We ran r2SCAN on RuCo4NiCu2 (Immm) (remark: doubtful: the cell and its end members may not have kept one structure) and found that its energy of mixing from RuNi5Cu2 and RuCo5Cu2 in the Immm structure is 0.839 meV/atom.